| crystal | space group | functional | cell volume per atom [Å3/atom] |
|---|---|---|---|
| ordered KRhSe0.5S1.5 | Cm | PET-OMat-S (machine-learned potential) | 21 |